Calculated properties

At the HISS level, indium orthotantalate(100) surface (space group Cmmm) (16.9 Å film) (remark: doubtful: it includes the strain energy of another functional's geometry) shows a surface energy of 2.47 J/m2.
According to PET-OMAD-S (machine-learned potential), the (11-20) surface of La2AgIn3 (space group P3m1) (7.3 Å film) (remark: doubtful: the cells may differ in a second way, such as a distortion that only some of them made, so their differences needn't come from the stated change) has a surface energy of 0.85 J/m2.
At the r²SCAN level, the (10-10) face of La-Pd-Cu-Al compound La3Pd2CuAl3 (space group P-62m) (6.3 Å film) shows a surface energy of 1.12 J/m2.
According to r²SCAN, the (110) face of Fe-Pt-Pd-Ni compound Fe5PtPd3Ni (space group P4mm) (7.5 Å film) has a surface energy of 2.04 J/m2.
At the GGA-PBEsol level, the (100) surface of Ni5Ge (space group C2/m) (11.0 Å film) shows a surface energy of 2.54 J/m2.
According to r2SCAN+SOC, the (110) face of Mg-Ti-Rh compound MgTi4Rh5 (space group P4/mmm) (6.6 Å film) (remark: doubtful: it includes the strain energy of another functional's geometry) has a surface energy of 1.75 J/m2.
At the r2SCAN+rVV10 level, the (001) face of Sc6Rh5Ge (scandium rhodium germanide) (space group Immm) (13.7 Å film) shows a surface energy of 1.86 J/m2.
According to GGA-PBEsol, LaMnSbO6(11-20) surface (space group P312) (10.2 Å film) has a surface energy of 1.25 J/m2.